Calculated properties

| Compound | Case | Functional | Remark | Result |
|---|---|---|---|---|
| amorphous Si3N4 with 4.3×10¹⁴ cm⁻² NH2 and 4.3×10¹⁴ cm⁻² NH | tetrakis(tert-butoxo)hafnium adsorbed on a full inhibitor layer of acetic acid (bound by AcOH + NH2* → C2H3O2* + NH3; 4.3 per nm²), less one molecule per cell,, 1.16 nm² surface unit cell | transition-state theory on optB88-vdW//r2SCAN+rVV10 | not checked against measurements; crowded by its periodic images; one patch of a glass that a learned potential made; the slab has a lower form; with estimated vibrations | Arrhenius E_a for molecular desorption at 250 °C 1.51 eV; lg(k_des/s⁻¹), molecular desorption, T = 150 °C 6.7; lg(k_des/s⁻¹), molecular desorption, T = 250 °C 10.1; lg(k_des/s⁻¹), molecular desorption, T = 350 °C 12.4 |
| amorphous Al2O3 with 7.2 OH per nm² | isopropoxodimethylaluminium adsorbed on a full inhibitor layer of acetic acid (bound by AcOH + OH* → C2H3O2* + H2O; 5.4 per nm²), less one molecule per cell,, 1.11 nm² cell | transition-state theory on ωB97M-V//r2SCAN+rVV10 | not checked against measurements; one patch of a glass that a learned potential made; the reference layer relaxed to a lower form; the slab has a lower form; with estimated vibrations | Arrhenius E_a for molecular desorption at 250 °C 1.69 eV; lg(k_des/s⁻¹), molecular desorption, T = 150 °C 1.4; lg(k_des/s⁻¹), molecular desorption, T = 250 °C 5.2; lg(k_des/s⁻¹), molecular desorption, T = 350 °C 7.8 |
| bare Ru(0001) surface | CF3C2H4SH adsorbed, 1.01 nm² surface unit cell | transition-state theory on optB88-vdW//r2SCAN+rVV10 | not checked against measurements | Arrhenius E_a for molecular desorption at 250 °C 1.52 eV; lg(k_des/s⁻¹), molecular desorption, T = 150 °C 0.4; lg(k_des/s⁻¹), molecular desorption, T = 250 °C 3.9; lg(k_des/s⁻¹), molecular desorption, T = 350 °C 6.2; lg(k_des/s⁻¹), molecular desorption, T = 450 °C 7.9 |
| a-SiO2 slab with 4.1 surface OH per nm² | HfCl4 adsorbed on a full inhibitor layer of bis(dimethylamino)dimethylsilane (bound by SiMe2(NMe2)2 + H* → SiC4H12N* + C2H7N; 2.1 per nm²), less one molecule per cell,, 1.45 nm² surface unit cell | transition-state theory on optB88-vdW//r2SCAN+rVV10 | not checked against measurements; one patch of a glass that a learned potential made; the reference layer relaxed to a lower form; the slab has a lower form; with estimated vibrations | Arrhenius E_a for molecular desorption at 250 °C 1.08 eV; lg(k_des/s⁻¹), molecular desorption, T = 150 °C 5.1; lg(k_des/s⁻¹), molecular desorption, T = 250 °C 7.6; lg(k_des/s⁻¹), molecular desorption, T = 350 °C 9.2 |
| a-HfO2 slab with 6.7 surface OH per nm² | (diethylamino)trimethylsilane adsorbed, 1.19 nm² surface unit cell | transition-state theory on rev-vdW-DF2//r2SCAN+rVV10 | not checked against measurements; one patch of a glass that a learned potential made | Arrhenius E_a for molecular desorption at 250 °C 0.81 eV; lg(k_des/s⁻¹), molecular desorption, T = 150 °C 9.5; lg(k_des/s⁻¹), molecular desorption, T = 250 °C 11.3; lg(k_des/s⁻¹), molecular desorption, T = 350 °C 12.6 |
| TiN (100), bare | Mo(C6H6)2 adsorbed on a full inhibitor layer of bis(dimethylamino)dimethylsilane (bound by SiMe2(NMe2)2 → SiC4H12N* + C2H6N*; 1.1 per nm²), less one molecule per cell,, 1.78 nm² surface unit cell | transition-state theory on optB88-vdW//r2SCAN+rVV10 | not checked against measurements; a structure isn't fully relaxed; its electronic state is in doubt; with estimated vibrations | Arrhenius E_a for molecular desorption at 250 °C 0.91 eV; lg(k_des/s⁻¹), molecular desorption, T = 150 °C 5.6; lg(k_des/s⁻¹), molecular desorption, T = 250 °C 7.7; lg(k_des/s⁻¹), molecular desorption, T = 350 °C 9.1 |
| bare W(110) surface | trichloro(cyclopentadienyl)hafnium adsorbed on a full inhibitor layer of acetylacetone (enol) (bound by Hacac → C5H7O2* + ½ H2; 2.7 per nm²), less one molecule per cell,, 1.48 nm² surface unit cell | transition-state theory on optB88-vdW//r2SCAN+rVV10 | not checked against measurements; with estimated vibrations | Arrhenius E_a for molecular desorption at 250 °C 2.05 eV; lg(k_des/s⁻¹), molecular desorption, T = 150 °C -5.8; lg(k_des/s⁻¹), molecular desorption, T = 250 °C -1.1; lg(k_des/s⁻¹), molecular desorption, T = 350 °C 2.0 |
| bare Mo(110) surface | tetrakis(dimethylamido)hafnium adsorbed on a full inhibitor layer of bis(dimethylamino)dimethylsilane (bound by SiMe2(NMe2)2 → SiC6H17N2* + ½ H2; 2.0 per nm²), less one molecule per cell,, 1.54 nm² surface unit cell | transition-state theory on optB88-vdW//r2SCAN+rVV10 | not checked against measurements; the inhibitors move aside, over an unknown barrier; with estimated vibrations | Arrhenius E_a for molecular desorption at 250 °C 1.40 eV; lg(k_des/s⁻¹), molecular desorption, T = 150 °C 6.4; lg(k_des/s⁻¹), molecular desorption, T = 250 °C 9.6; lg(k_des/s⁻¹), molecular desorption, T = 350 °C 11.8 |
| bare Cu(111) surface | HfCl4 adsorbed on a full inhibitor layer of 1,3-dimethylimidazol-2-ylidene (bound by IMe → C5H7N2* + ½ H2; 3.4 per nm²), 1.48 nm² surface unit cell | transition-state theory on rev-vdW-DF2//r2SCAN+rVV10 | not checked against measurements; the adsorbed precursor has a lower state, perhaps behind a barrier; with estimated vibrations | Arrhenius E_a for molecular desorption at 250 °C 0.54 eV; lg(k_des/s⁻¹), molecular desorption, T = 150 °C 10.4; lg(k_des/s⁻¹), molecular desorption, T = 250 °C 11.7; lg(k_des/s⁻¹), molecular desorption, T = 350 °C 12.5 |